Compound, System, Theory, Remark, Result
interstitial Cl in amorphous Ga-Zn oxide (Ga:Zn = 5:1), "at a site where it rests at charge -1 as a chloride ion, with Cl bonded to Zn at 2.24 Å, Zn at 2.45 Å, Fermi level at the conduction band minimum, against ½Cl2", HSE06, a learned potential made the glass; not checked against measurements; one site in one model; includes a lasting rearrangement of the glass, formation energy (charge -1) -1.16 eV
cyclic adsorbate cyclo[C(CHCH2)CHCHCHCH] on a Rh(100) slab, -, optB88-vdW//rev-vdW-DF2, the same calculation in rev-vdW-DF2 missed its lab check, formation energy (against CH4(g) and H2(g)) 4.55 eV
missing oxygen atom in amorphous In-Zn oxide with an In-to-Zn atomic ratio of 5:1, "O environment 3In + 1Zn, 4-site mean, E_F at the conduction band edge, with respect to ½O2", HSE06, a learned potential made the glass; not checked against measurements, formation energy (charge +2) 1.53 eV
SiIOH adsorbate on a Mo/Si-terminated (110) slab of tetragonal MoSi2, -, rev-vdW-DF2, "this method missed its lab check; some starts fell apart, so it may be short-lived", "formation energy (against H2O(g), SiH4(g), HI(g) and H2(g)) -2.97 eV"
Al(CH3)3I adsorbed on Al-terminated D023-ZrAl3(110), -, rev-vdW-DF2, this method missed its lab check; an adsorbate has partly split, "formation energy (against Al(s), CH4(g), HI(g) and H2(g)) -0.51 eV"
atomic H adsorbed on Al-terminated Al3Ta(110) precovered with 15.8 Ta per nm², 1.4 nm² cell, optB88-vdW//rev-vdW-DF2, the same calculation in rev-vdW-DF2 missed its lab check on clean surfaces, formation energy (against H2(g)) -1.10 eV; change in adsorption energy from the clean surface (positive if weaker) -1.15 eV
CHCHCHCCH adsorbed on Co/Si-terminated CoSi2(110), -, optB88-vdW//rev-vdW-DF2, the same calculation in rev-vdW-DF2 missed its lab check, formation energy (against CH4(g) and H2(g)) 5.10 eV
interstitial F near the interface of Si4O5N2 on Si(001), "0.6 Å into the amorphous Si4O5N2 from interface 2, bonded to 1 Si at charge +1, bonded to 1 Si at charge -1, Fermi level at the VBM of Si, against F2 molecules", HISS, one site in one model; includes a wider rearrangement of the stack; its rebonding leaves an atom further out short of a bond; not checked against measurements, formation energy (charge 0) -3.66 eV
CH3CCH3 adspecies on the Al termination of NiAl(100), -, r2SCAN+rVV10//rev-vdW-DF2, the same calculation in rev-vdW-DF2 missed its lab check, formation energy (against CH4(g) and H2(g)) 1.82 eV
single arsenic vacancy near the interface of fully strained Al0.25Ga0.75As on (001)-oriented GaAs, "6.4 Å into the GaAs from interface 1, at a site bonded to 4 Ga, Fermi level at the VBM of GaAs, against grey As", HSE06, one site in one model; the defect moves or rebonds away from this site; not converged with the cell's size; not checked against measurements, formation energy (charge -2) 5.54 eV; formation energy (charge -3) 6.26 eV
oxygen interstitial near the heterointerface of an amorphous Al2O3 film on amorphous In3GaZn2O8, "2.9 Å into the amorphous Al2O3 from interface 2, bonded to 2 Al + 1 In at charge +2, bonded to 2 Al + 1 Zn at charge -2, Fermi level at the VBM of amorphous In3GaZn2O8, against O2 molecules", HISS, one site in one model; its depth differs with its charge; not checked against measurements, formation energy (charge -1) 3.64 eV
N_C defect near the polar-face SiO2/4H-SiC interface, "3.9 Å into the 4H-SiC from interface 1, the Si face, (0001), of 4H-SiC against SiO2, at a site bonded to 4 Si, Fermi level at the VBM of 4H-SiC, against N2 molecules and graphite", HSE06, one site in one model; not checked against measurements, formation energy (charge +1) -2.46 eV; formation energy (charge -1) 3.91 eV